First-principles data

Fe2Co, (001) film, about 12 Å thick ({110} on the underlying cubic axes), with Ru for the outermost Fe; DFT (PBE); magnetic moment per atom 1.53 μB per atom
1T-VTe2 (space group P-3m1), sheet, 1 layer; DFT (LDA); magnetic moment per atom 0.23 μB per atom
WFeCo2P2 (space group Pmn21, orthorhombic); DFT (PBEsol); magnetic moment per atom 0.38 μB per atom
CuCrBr4 (space group P2/m), sheet, 1 layer; rVV10; magnetic moment per atom 0.50 μB per atom
L10 FePt (space group P4/mmm), (110) surface, 7.6 Å film; LDA (VWN); magnetic moment per atom 1.63 μB per atom
Heusler VCo2Sn, (110) facet, film thickness 4.2 Å; DFT (PBEsol) (remark: doubtful); magnetic moment per atom 0.00 μB per atom
CoNi2Cu (space group Pmm2, orthorhombic), (110) facet, film thickness 8.0 Å; DFT (PBEsol); magnetic moment per atom 0.71 μB per atom
RuMnO4 (space group Cmmm), (010) surface, 12.8 Å film; DFT (PBE) (remark: doubtful: the run may have ended in a false, metastable or unconverged electronic or spin state); magnetic moment per atom 0.47 μB per atom
Mn2BiSbSe4I2 (space group Cm, monoclinic); DFT (PBE); magnetic moment per atom 1.00 μB per atom
iron (space group Im-3m, cubic); DFT (PBEsol); magnetic moment per atom 2.09 μB per atom [lab value: saturation moment per atom 2.2 μB (bcc)]
Ca2Ti2MnO8 (space group C2/m, monoclinic); PBE+U; magnetic moment per atom 0.23 μB per atom
Fe2Co3 (space group C2/m, monoclinic), (001) facet, film thickness 7.9 Å; DFT (PBEsol); magnetic moment per atom 2.04 μB per atom